Computed values

YScN2 (C2), biaxial ε∥ = +1%, (010) plane
functional: r²SCAN
E_strained − E_unstrained: 3.192 meV per atom
average in-plane normal stress (+ tensile, − compressive): 4.096 GPa

Li3Zn (Fm-3m)
functional: HSE
V/N: 17 Å3/atom

K3AsP2 (C2/c), ε_[100] = +1.6%, uniaxial
functional: optPBE-vdW
remark: doubtful
electron band mass: 1.63 m0

Cu4Zn3 (Immm), pressurized to 2.5 GPa
functional: GGA-PBEsol
V/N: 12 Å3/atom